DFT results

WO$_{3}$ (Pm$\bar{3}$m, no. 221), [001]–[110] shear strain: +6.75%
functional: HSE06 hybrid DFT
theoretical smallest direct gap: 2.617 eV
ΔE vs. the undeformed cell: 15.12 meV atom⁻¹
shearing stress: 5.321 GPa
measured: unstrained WO3 (P21/c): smallest direct gap = 3.5 eV (direct optical gap, photoelectrochemical)

B2NP (P3m1)
functional: r2SCAN meta-GGA
average volume per atom: 9 Å³ per atom

HfRePtSe6 (P3m1)
functional: rVV10
average volume per atom: 23 Å³ per atom

LaYBiTe (Cm)
functional: GGA-PBEsol
average volume per atom: 32 Å³ per atom